compound & space group & functional & energy of mixing from Fe2Si and Co2Si in the P-3m1 structure [meV/atom] \\
\hline
FeCo$_3$Si$_2$ & #12 & CHGNet 0.3.0 (machine-learned potential) & -36.13 \\